r2SCAN meta-GGA predicts that GaGeNi (space group F-43m) has a V/N of 15 Å³/atom.
r2SCAN meta-GGA predicts that B2K2O10TeY2 (space group P21/c) has a V/N of 13 Å³/atom.
r2SCAN+rVV10 gives stannite Ag2CdGeSe4 (space group I-42m) a shear modulus of 12 GPa and an elastic modulus (E) of 34 GPa.
a hydrogen-like model (on r2SCAN+rVV10's band mass) gives a gallium substitutional on cadmium (GaCd) in Cd4SSe2Te (space group I-42m) (remark: a hydrogen-like estimate) a HSE06 donor ionization energy of 0.02 eV and a HSE06 trap depth of the deepest defect level, relative to the nearest band edge of 0.02 eV.
r2SCAN meta-GGA gives CdCo3N (space group Pm-3m) a B_0 of 200 GPa.
r2SCAN meta-GGA gives O12WY6 (space group R-3) a minimum site-exchange energy of two unlike atoms of 2.01 eV.
the study of a defect in DD-RSH-CAM (with r2SCAN's lattice and size correction) gives an oxygen interstitial (O(i)) in O4SiZn2-IV a donor ionisation energy E_C − E_D calculated with DD-RSH-CAM of 3.98 eV, an acceptor charge transition level (CTL) of the defect above E_V in DD-RSH-CAM of 4.54 eV and a DD-RSH-CAM energy separation between the deepest defect level and the nearer of the VBM and CBM of 2.76 eV.
r2SCAN meta-GGA gives Cd3Co2Tm4 (space group P2/m) a V/N of 22 Å³/atom.